1. NaTlNiCl6 [P-31c, No. 163]: r2SCAN+U+rVV10 shifted to the HSE06 gap threshold energy for direct absorption of 1 per micrometer 3.69 eV, calculated offset of the absorption onset above the band gap 0.18 eV, threshold energy for direct absorption of 10 per micrometer 3.85 eV, linear absorption coefficient (direct transitions, 589 nm) 0.00 per μm, ideal solar conversion efficiency of a 0.5 micron thick PV cell without phonon-assisted absorption 0.7 %
2. Sr2HgBiP [P21/m]: r2SCAN+rVV10 4d-projected local density of states at the Fermi level per eV per strontium atom 0.00, 5d-projected local density of states at the Fermi level per eV per mercury atom 0.00, 6s-projected local density of states at the Fermi level per eV per bismuth atom 0.00, 6p-projected local density of states at the Fermi level per eV per bismuth atom 0.004, 3p-projected local density of states at the Fermi level per eV per phosphorus atom 0.002
3. V4PtGa [Cmc21, No. 36]: DFT (r2SCAN) average imaginary part of the interband relative permittivity (800–2500 nm) 57
4. RbSrCl3 [Pm-3m]: r2SCAN+rVV10 principal component of the electric field gradient at the rubidium site 0.00 ×10²¹ V/m², principal component of the electric field gradient at the strontium site 0.00 ×10²¹ V/m², principal component of the electric field gradient at the chlorine site 0.71 ×10²¹ V/m², Cl quadrupolar asymmetry parameter η_Q 0.00, magnitude of the Cl quadrupole coupling constant 1.41 MHz, frequency of the uppermost Cl NQR line 0.703 MHz